Computed values

| formula | system | functional | remark | vertical ionization energy [eV] | adiabatic ionization energy [eV] |
|---|---|---|---|---|---|
| gaseous CuCp(CNMe) | name: (cyclopentadienyl)(methyl isocyanide)copper | PBE0-D3(BJ)//ωB97X-D3(BJ) | not checked against measurements | 7.05 | 6.93 |